DFT results

[LDA] cadmium dibromide, ultrathin sheet, uniaxially strained in-plane by +2%, normal to a shortest lattice vector: ionization energy = 7.43 eV
[HSE06+D3(BJ)] C₂₆H₁₂Br₄FeO₂S₁₂ in C2/c, ε_biax = +1% in the (001) plane: largest atomic spin magnetic moment = 3.989 μB
[rVV10] C4H9NO2Se in P-1 (remark: doubtful: the cell isn't fully relaxed): m_e* = 2.17 m0
[HSE06] hexagonal strontium nickelate in P6₃/mmc, +3% [1-100] uniaxial strain (remark: doubtful): m_e* = 1.34 m0